With DD-PBE0 on HSE06 geometries, we obtain for a pair made of a N substitutional on O and a Mg substitutional on Al (N_O–Mg_Al) in θ-Al2O3 (C2/m) (q = +1, S = 1/2, O site (3 Al neighbors, d_avg = 1.83 Å) and Al site (6 O neighbors, d_avg = 1.93 Å), point group ~C1) a total spin population on the Al atoms of 0.00 electrons, a total spin population on the Mg atoms of 0.01 electrons, a total spin population on the N atoms of 0.73 electrons and a total spin population on the O atoms of 0.25 electrons.
With DD-PBE0 on HSE06 geometries, we obtain for a Mo substitutional on Al (Mo_Al) in wurtzite AlN (P63mc) (charge +2, spin 1/2, about Cs symmetry, nucleus: Al with 4 N at 1.86 to 1.94 Å, 3.21 Å from the atom with the most spin, mean of 2 alike) (remark: the isotropic part lacks core polarization) an a_iso(²⁷Al) of 18.3 MHz and a b(²⁷Al) = (A∥ − A_iso)/2 of 1.90 MHz.
With optB88-vdW//rev-vdW-DF2, we obtain for the reaction Ir(C2H4)2(acac)(g) + 2 N2H4(g) → Ir(s) + 3/2 C2H4(g) + 4 HCN(g) + 2 CO(g) + 13/2 H2(g) (acac: acetylacetonate) (remark: this method missed its lab check, putting depositions too far uphill) a reaction energy (electronic) of 7.11 eV, a reaction free energy at 200 °C with each gas at 1 bar of -2.21 eV, a reaction free energy at 300 °C with each gas at 1 bar of -3.76 eV and a reaction free energy at 400 °C with each gas at 1 bar of -5.32 eV.
With r2SCAN+rVV10, we obtain for the band of the Si-O stretch of OH bonded to Si (the higher in wavenumber of 2 such; one mode per cell) at the reacting site after the step O-H* + Hf(NMe2)4 → O-Hf(NMe2)3* + HNMe2 on 4H-SiC(0001) slab with one OH adsorbed on every first-layer Si atom (supercell cross-section 1.0 nm²) (remark: an idealized termination; the product may have lower forms) an average length of the stretching bonds of 1.631 angstrom, a Cartesian force constant of the bonded pair projected onto the bond axis of 25.2 eV/Å² and a fraction of the band's vibrational character from the assigned motion of 76 %.
Calculations on Si on P's site at the Ga core of the Lomer edge dislocation in GaP (F-43m) (Burgers vector 1/2⟨110⟩, line along ⟨110⟩, glide plane (001), core structure: 5/7 ring, one defect per 15.4 Å of line) with DFT (r2SCAN) (remark: not checked against measurements; the crystal between the cell's cores is strongly sheared) yield a Fermi level above the bulk VBM at which the defect in the bulk changes between charge states 0 and -1 of 0.08 eV.
Calculations on V (Im-3m) (in tension along [100], other stresses relaxed) with RPBE (remark: the same calculation in r2SCAN missed its lab check; in r2SCAN an instability sets in before the peak) yield an ideal strength in tension (first peak of the true stress vs. strain curve) of 16.2 GPa.
Calculations on H2O on Al/Rh-terminated RhAl(110) with 6.9 preadsorbed Al(CH3) per nm² (cell cross-section 1.01 nm^2) with rev-vdW-DF2 yield a net adsorbate charge (Bader partitioning of the electron density) of -0.01 e, a change in surface work function after adsorption of -0.20 eV and a highest unscaled harmonic adsorbate frequency ω_max of 3763 cm^-1.
Calculations on an N atom (in CH5InN; bonded to 2 H and In; accepting an H bond from O) of the adsorbed product of the step O-InMe2* + NH3 → O-InMe(NH2)* + CH4 (earlier: InMe3 binds at O-H and loses Me as CH4) on α-cristobalite SiO2(101) surface with 4.9 single silanol groups per nm² (adsorbed at a surface density of 0.61 × 10¹⁴ per cm²) with HSE06 ΔSCF on r2SCAN+rVV10 geometries (remark: its lab check passed, but had no case like this; the product may have lower forms) yield an EB(N 1s) (adsorbate-free surface E_vac = 0, calibrated to one experimental line) of 404.37 eV.